## La₂O (space group P4/mmm, #123)
r²SCAN results
interband ε2 at 3 eV: 4.8
interband ε2 at 5 eV: 2.3

## Rh₂Pt₄Sb (space group C2/m, #12)
r²SCAN results
interband ε2 at 3 eV: 12
interband ε2 at 5 eV: 6.8

## Sc5SiO5 (space group C2/m)
r²SCAN results
interband ε2 at 3 eV: 6.3
interband ε2 at 5 eV: 3.5

## U₆Ni (space group I4/mcm, #140)
r²SCAN results
interband ε2 at 3 eV: 25
interband ε2 at 5 eV: 14

## Sc2HfNi4Ge2Si2 (space group Immm)
r²SCAN results
interband ε2 at 0.5 eV: 34
interband ε2 at 0.75 eV: 22
interband ε2 at 1 eV: 28
interband ε2 at 1.25 eV: 27
interband ε2 at 1.5 eV: 24
interband ε2 at 2 eV: 18

## YSc₂S (space group R3m, #160)
r²SCAN results
interband ε2 at 0.5 eV: 60
interband ε2 at 0.75 eV: 40
interband ε2 at 1 eV: 24
interband ε2 at 1.25 eV: 23
interband ε2 at 1.5 eV: 22
interband ε2 at 2 eV: 15

## La₂InBi₄ (space group P4̄m2, #115)
r2SCAN+rVV10 results
interband ε2 at 0.5 eV: 31
interband ε2 at 0.75 eV: 16
interband ε2 at 1 eV: 15
interband ε2 at 1.25 eV: 16
interband ε2 at 1.5 eV: 16
interband ε2 at 2 eV: 20

## Zr₂MnAu (space group P4/mmm, #123)
r²SCAN results
interband ε2 at 0.5 eV: 39
interband ε2 at 0.75 eV: 37
interband ε2 at 1 eV: 24
interband ε2 at 1.25 eV: 27
interband ε2 at 1.5 eV: 27
interband ε2 at 2 eV: 21

## Mn₃Co₅ (space group Cmmm, #65)
r²SCAN results
interband ε2 at 0.5 eV: 30
interband ε2 at 0.75 eV: 41
interband ε2 at 1 eV: 42
interband ε2 at 1.25 eV: 36
interband ε2 at 1.5 eV: 36
interband ε2 at 2 eV: 20

## Ba2ZnIn3 (space group Cm)
r²SCAN results
interband ε2 at 3 eV: 15
interband ε2 at 5 eV: 4.0

## Sc2IrPd (space group P4/mmm)
r²SCAN results
interband ε2 at 3 eV: 6.4
interband ε2 at 5 eV: 14

## Y3Zn2Si3 (space group Cmcm)
r²SCAN results
interband ε2 at 3 eV: 12
interband ε2 at 5 eV: 9.7

## ScAu8Ga2 (space group C2/m)
r²SCAN results
interband ε2 at 0.5 eV: 59
interband ε2 at 0.75 eV: 70
interband ε2 at 1 eV: 57
interband ε2 at 1.25 eV: 52
interband ε2 at 1.5 eV: 39
interband ε2 at 2 eV: 27

## ScPd₂Al₂ (space group C2/m, #12)
r²SCAN results
interband ε2 at 3 eV: 13
interband ε2 at 5 eV: 8.0

## LuNiOsSi₂ (space group I4̄m2, #119)
r²SCAN results
interband ε2 at 3 eV: 10
interband ε2 at 5 eV: 8.7

## Y3ScZn2 (space group P4/mmm)
r²SCAN results
interband ε2 at 3 eV: 12
interband ε2 at 5 eV: 5.0

## Ca₃Rh₈B₆ (space group Fmmm, #69)
r²SCAN results
interband ε2 at 3 eV: 11
interband ε2 at 5 eV: 7.3

## AlCrO₄ (space group Cmmm, #65)
r2SCAN+U results
interband ε2 at 0.5 eV: 6.6
interband ε2 at 0.75 eV: 13
interband ε2 at 1 eV: 11
interband ε2 at 1.25 eV: 13
interband ε2 at 1.5 eV: 12
interband ε2 at 2 eV: 5.0

## Mg₃Pd₂Zn₂Ga₄ (space group P3̄m1, #164)
r²SCAN results
interband ε2 at 3 eV: 12
interband ε2 at 5 eV: 4.2

## La₂NiPt₃Ge₄ (space group P4̄m2, #115)
r²SCAN results
interband ε2 at 0.5 eV: 68
interband ε2 at 0.75 eV: 42
interband ε2 at 1 eV: 30
interband ε2 at 1.25 eV: 24
interband ε2 at 1.5 eV: 17
interband ε2 at 2 eV: 11

## Ca5AuGa2 (space group I4/mcm)
r²SCAN results
interband ε2 at 0.5 eV: 69
interband ε2 at 0.75 eV: 39
interband ε2 at 1 eV: 29
interband ε2 at 1.25 eV: 20
interband ε2 at 1.5 eV: 21
interband ε2 at 2 eV: 14

## Sr₅Ge₇ (space group P6̄2m, #189)
r²SCAN results
interband ε2 at 3 eV: 15
interband ε2 at 5 eV: 6.6

## ordered Hf₀.₂₅Zr₀.₇₅Si (space group Pm, #6)
r²SCAN results
interband ε2 at 0.5 eV: 61
interband ε2 at 0.75 eV: 47
interband ε2 at 1 eV: 39
interband ε2 at 1.25 eV: 31
interband ε2 at 1.5 eV: 26
interband ε2 at 2 eV: 18

## Sc2GaSn3 (space group I41/amd)
r²SCAN results
interband ε2 at 3 eV: 17
interband ε2 at 5 eV: 10

## Ba₂IrGaN (space group P4/mmm, #123)
r2SCAN+rVV10 results
interband ε2 at 0.5 eV: 90
interband ε2 at 0.75 eV: 45
interband ε2 at 1 eV: 38
interband ε2 at 1.25 eV: 25
interband ε2 at 1.5 eV: 15
interband ε2 at 2 eV: 6.1

## Sr₂RhIr₃Ga₄ (space group P4̄m2, #115)
r²SCAN results
interband ε2 at 0.5 eV: 63
interband ε2 at 0.75 eV: 37
interband ε2 at 1 eV: 29
interband ε2 at 1.25 eV: 25
interband ε2 at 1.5 eV: 28
interband ε2 at 2 eV: 23

## Ta₄AlC₂P (space group P6̄m2, #187)
r²SCAN results
interband ε2 at 3 eV: 18
interband ε2 at 5 eV: 11

## Ba₂Zr₆O₁₃ (space group C2/m, #12)
r²SCAN results
interband ε2 at 3 eV: 2.8
interband ε2 at 5 eV: 0.81

## Fe₂WAl (space group Fm3̄m, #225)
r²SCAN results
interband ε2 at 0.5 eV: 33
interband ε2 at 0.75 eV: 30
interband ε2 at 1 eV: 30
interband ε2 at 1.25 eV: 27
interband ε2 at 1.5 eV: 27
interband ε2 at 2 eV: 23

## CaRh₄Sn₆ (space group I4̄2m, #121)
r²SCAN results
interband ε2 at 3 eV: 18
interband ε2 at 5 eV: 9.7

## InGa3Sn3 (space group R-3)
r²SCAN results
interband ε2 at 0.5 eV: 229
interband ε2 at 0.75 eV: 122
interband ε2 at 1 eV: 85
interband ε2 at 1.25 eV: 64
interband ε2 at 1.5 eV: 51
interband ε2 at 2 eV: 29

## Cu₂AuAlSe₄ (space group I4̄2m, #121)
r²SCAN results
interband ε2 at 3 eV: 0.75
interband ε2 at 5 eV: 10